{"formula": "hexagonal YPd6Sb4", "sg": "P-6m2", "case": "Bi substituting for Sb (6-fold site), substituted fraction x = 1/12", "xc": "r²SCAN", "electronic DOS in a window of about ±0.4 eV centered on the Fermi energy [states/eV per atom]": 0.423}
{"formula": "cubic CuAlGe", "sg": "F-43m", "case": "neutral Al self-interstitial, 24-atom supercell", "xc": "MS0", "electronic DOS in a window of about ±0.4 eV centered on the Fermi energy [states/eV per atom]": 0.274}
{"formula": "tetragonal ScPd9Ag2", "sg": "P4/mmm", "xc": "PBEsol", "electronic DOS in a window of about ±0.4 eV centered on the Fermi energy [states/eV per atom]": 0.836}
{"formula": "hexagonal IrB3", "sg": "P6_3/mmc", "case": "neutral B vacancy (4-fold site), 32-atom supercell", "xc": "optB88-vdW", "electronic DOS in a window of about ±0.4 eV centered on the Fermi energy [states/eV per atom]": 0.442}
{"formula": "cubic Ta3Co", "sg": "Pm-3n", "xc": "optB88-vdW", "electronic DOS in a window of about ±0.4 eV centered on the Fermi energy [states/eV per atom]": 0.793}
{"formula": "tetragonal Ba2CaCu2ZnO6", "sg": "P4/mmm", "xc": "r²SCAN", "electronic DOS in a window of about ±0.4 eV centered on the Fermi energy [states/eV per atom]": 0.120}
{"formula": "Mg6InAl", "sg": "P4/mmm", "case": "neutral Mg vacancy (next to 4 Al and 8 Mg), 32-atom cell", "xc": "PBEsol", "electronic DOS in a window of about ±0.4 eV centered on the Fermi energy [states/eV per atom]": 0.429}
{"formula": "orthorhombic Ti3Nb3Ge4", "sg": "Amm2", "xc": "HSE06", "electronic DOS in a window of about ±0.4 eV centered on the Fermi energy [states/eV per atom]": 0.299}
{"formula": "orthorhombic CoNiSi", "sg": "Pnma", "case": "Mg substituting for Co, substituted fraction x = 1/8", "xc": "r²SCAN", "electronic DOS in a window of about ±0.4 eV centered on the Fermi energy [states/eV per atom]": 0.620}
{"formula": "tetragonal LaPt2ZnSi", "sg": "P4/nmm", "case": "Al substituting for Zn, dopant: Al, 12.5%", "xc": "PBEsol", "electronic DOS in a window of about ±0.4 eV centered on the Fermi energy [states/eV per atom]": 0.697}
{"formula": "LaVNiP2", "sg": "I-4m2", "xc": "HSE06", "electronic DOS in a window of about ±0.4 eV centered on the Fermi energy [states/eV per atom]": 0.205, "spin polarization near EF [%]": 67.07, "largest single-site spin moment (m_max) [Bohr magnetons]": 1.832}
{"formula": "TaWSi4", "sg": "C2/m", "case": "Ge substituting for Si (next to 5 Si, 4 Ta and 1 W), 1 in 24", "xc": "HSE06", "electronic DOS in a window of about ±0.4 eV centered on the Fermi energy [states/eV per atom]": 0.204}
{"formula": "La8As3Se5", "sg": "R-3m", "xc": "HSE06", "electronic DOS in a window of about ±0.4 eV centered on the Fermi energy [states/eV per atom]": 0.377}
{"formula": "tetragonal LaZnAl", "sg": "P4/nmm", "case": "In substituting for Al, substituted fraction x = 1/8", "xc": "HSEsol", "electronic DOS in a window of about ±0.4 eV centered on the Fermi energy [states/eV per atom]": 0.631}
{"formula": "CrB-type TaB", "case": "Ag substituting for Ta, substituted fraction x = 1/14", "xc": "PBEsol", "electronic DOS in a window of about ±0.4 eV centered on the Fermi energy [states/eV per atom]": 0.255}
{"formula": "hexagonal Hf4AuZnC2", "sg": "P-6m2", "case": "neutral Zn-on-Hf antisite (site 1 of 2), 32-atom supercell", "xc": "r²SCAN", "electronic DOS in a window of about ±0.4 eV centered on the Fermi energy [states/eV per atom]": 0.547}
{"formula": "tetragonal MgTiZn2", "sg": "P4/mmm", "case": "In substituting for Zn, substituted fraction x = 1/16", "xc": "r²SCAN", "electronic DOS in a window of about ±0.4 eV centered on the Fermi energy [states/eV per atom]": 0.536}
{"formula": "triclinic Sc3Se", "sg": "P1", "case": "neutral Sc vacancy (14-fold site), 32-atom supercell", "xc": "r2SCAN+SOC", "electronic DOS in a window of about ±0.4 eV centered on the Fermi energy [states/eV per atom]": 1.086}
{"formula": "cubic Ti2RuRh", "sg": "Fm-3m", "case": "neutral Ru vacancy, 32-atom supercell", "xc": "PBEsol", "electronic DOS in a window of about ±0.4 eV centered on the Fermi energy [states/eV per atom]": 0.918}
{"formula": "hexagonal MgLaSn", "sg": "P-62m", "case": "Zr substituting for La, substituted fraction x = 1/9", "xc": "BEEF-vdW", "electronic DOS in a window of about ±0.4 eV centered on the Fermi energy [states/eV per atom]": 0.787}
{"formula": "ZrAgAl", "sg": "P31m", "xc": "MS-B86bl", "electronic DOS in a window of about ±0.4 eV centered on the Fermi energy [states/eV per atom]": 0.511}
{"formula": "tetragonal Ca8As5Se", "sg": "I-4", "case": "neutral C interstitial defect, 28-atom supercell", "xc": "MVS", "electronic DOS in a window of about ±0.4 eV centered on the Fermi energy [states/eV per atom]": 0.160}
{"formula": "cubic Sr3AlO", "sg": "Pm-3m", "xc": "r2SCAN+rVV10", "electronic DOS in a window of about ±0.4 eV centered on the Fermi energy [states/eV per atom]": 0.668}
{"formula": "cubic TiV4W", "sg": "F-43m", "case": "Nb substituting for W, substituted fraction x = 1/4", "xc": "r²SCAN", "electronic DOS in a window of about ±0.4 eV centered on the Fermi energy [states/eV per atom]": 1.432}